According to HSE06, the (100) surface of ScInCrF6 (C2) (11.6 Å film) has an electron affinity (EA) of 2.09 eV.
At the PBEsol level, a (10-10) slab of tin arsenide (SnAs) (P63/mmc) (10.3 Å thick) shows a specific surface energy of 0.58 J m-2.
According to PBEsol, substitutional niobium on the rhodium site in RhPdSe3 (R-3) (1 of 6 replaced) has a substitution energy of -0.47 eV.
At the vdW-DF-cx+SOC level, a Co8Fe(100) slab (I4/mmm) (3.7 Å thick) (remark: doubtful: it includes the strain energy of another functional's geometry) shows a specific surface energy of 3.08 J m-2.
At the HSEsol level, Zr3CP (Cmcm) shows a N(E) within ~0.4 eV of E_F of 0.339 states/eV per atom.
According to HSE06, Cu4ScP2 (P42/mnm) has a N(E) within ~0.4 eV of E_F of 0.193 states/eV per atom.
At the PET-MAD-S 1.6 (machine-learned potential) level, a neutral Pt vacancy (site 3 of 4) in Pt9AlSn2 (P4/mmm) (24-atom cell, from the pure elements) shows an E_form of 0.97 eV.
At the PBEsol level, the (010) surface of CsSnF2Br (Cm) (7.1 Å film) shows a specific surface energy of 0.10 J m-2.
At the r2SCAN level, a BiNa2Cs(110) slab (Fm-3m) (11.5 Å thick) shows an ionization potential of 2.36 eV.
According to r2SCAN, substitutional gallium on the zinc site in zinc telluride (ZnTe) (P6422) (1 of 12 replaced) has a cell length a of 4.303 angstrom, a unit cell dimension c of 9.819 angstrom, a mean distance between the dopant and its 4 nearest neighbours of 2.807 angstrom and a lattice volume change on a per-atom basis of 1.342 %.
According to mBEEF, an AuPtCa4(101) slab (P4/mmm) (16.2 Å thick) has a N(E) within ~0.2 eV of E_F of 0.395 states/eV per atom.
At the r2SCAN level, a Pd8NbTi2(001) slab (C2/m) (12.0 Å thick) shows an average nearest-neighbour interatomic distance of 2.615 angstrom, a film thickness t from the outermost nuclear positions of 11.21 angstrom and a shortest interatomic distance of 2.480 angstrom.